First-principles data

formula  space group  case  functional  remark  electron affinity χ [eV]  lab value
Ca3BN3  P4/mmm, tetragonal  (110) slab, t_film = 5.1 Å  DFT-PBE  -  2.02  -
CuGaS2  Pmn21, orthorhombic  (100) slab, t_film = 3.8 Å  DFT-PBE  -  4.07  -
wurtzite CdSe  P63mc, hexagonal  (11-20) slab, t_film = 8.6 Å  PBEsol+D3(BJ)  -  4.31  CdSe (hexagonal, P63mc): electron affinity 4.95 eV
zinc-blende SiGe  -  (110) slab, d_slab = 5.9 Å, hydrogen termination  DFT-PBE  -  3.20  -
SnS2  I-42d, tetragonal  (110) slab, t_film = 12.2 Å  HSE06@PBE  -  4.66  SnS2 (P-3m1): electron affinity 4.16 eV (single crystal, 300 K, slight surface contamination, possible band bending, XPS and IPES)
Bi3SbTe6  Pm, monoclinic  isolated sheet, 3L  PBE+D3(BJ)  doubtful  4.47  -
GeSi5  Imm2, orthorhombic  (100) slab, d_slab = 3.9 Å, hydrogen termination  PBE0@PBE  -  2.27  -
Ga3AlAs4  P3m1  (11-20) surface, 10.0 Å film  TPSS  -  3.88  -
Ga2AlAs3  Imm2, orthorhombic  (100) slab, t_film = 10.2 Å  RPBE  -  4.09  -
cubic AlN  F-43m, cubic  (110) slab, t_film = 4.6 Å  HSE06@PBE  -  3.23  AlN (wurtzite, P63mc): electron affinity 1.9 eV (298 K)
GeP  C2/m, monoclinic  isolated sheet, 1-layer slab  r²SCAN+rVV10  -  3.92  -
Mg2SSe  R3m, rhombohedral  (11-20) slab, t_film = 10.3 Å  DFT-HSE06  -  3.03  -
YSc2N3  C2/m, monoclinic  (010) slab, t_film = 9.9 Å  DFT-PBE  -  2.28  -
MoSeTe  P63mc  sheet, 2 layers  DFT (LDA)  doubtful  5.01  -
InGaAlP3  P3m1  (11-20) surface, 4.0 Å film  DFT-PBE  -  3.68  -
zinc-blende BeS  -  (110) slab, t_film = 15.5 Å  DFT-PBE  -  3.68  -
ZrSSe  P3m1, trigonal  isolated sheet, 3L  vdW-DF-C09  doubtful  5.17  -
Sc2TiSiO7  Cm, monoclinic  (010) slab, t_film = 8.8 Å  DFT-PBE  -  2.57  -
rutile GeO2  P42/mnm, tetragonal  (100) slab, t_film = 11.1 Å  DFT-PBEsol  -  6.26  -
β-SnF2  P212121  (001) surface, 12.4 Å film  HSE06@PBE  doubtful: the cells may differ in a second way, such as a distortion that only some of them made, so their differences needn't come from the stated change  1.99  -
In2Ga3Sb5  Imm2, orthorhombic  (100) slab, t_film = 8.9 Å  DFT-PBEsol  -  3.98  -
In2GaP2As  Imm2, orthorhombic  (010) slab, t_film = 12.3 Å  DFT-r2SCAN  -  3.91  -
2H-SiC  P63mc, hexagonal  (10-10) slab, d_slab = 8.0 Å, hydrogen termination  optB88-vdW  -  1.83  -
La4N2Se3  Pnnm, orthorhombic  (100) slab, t_film = 10.8 Å  DFT-PBE  -  3.45  -
Mg3ZnO4  R-3m  (11-20) surface, 7.5 Å film  DFT-HSE06  -  2.81  -
orthorhombic-I HfO2  Pbca  (001) surface, 15.1 Å film  DFT-HSE06  -  3.38  HfO2 (phase not stated): electron affinity 2.7 eV
ScAgP2S6  P-31c  sheet, 2 layers  DFT-HSE06  -  3.77  -
CaCl2  Fm-3m, cubic  (111) slab, t_film = 11.5 Å  DFT-r2SCAN  -  2.02  -
Janus PtSSe  P3m1  sheet, 2 layers  rev-vdW-DF2  doubtful  5.55  -
hexagonal LaCl3  P63/m  (0001) surface, 10.8 Å film  r²SCAN+D4  -  2.76  -
KAlF4  I-4m2  (100) surface, 11.0 Å film  PBE+D3(BJ)  -  2.30  -
RbScO2  P63/mmc  (11-20) surface, 4.9 Å film  DFT-r2SCAN  -  0.85  -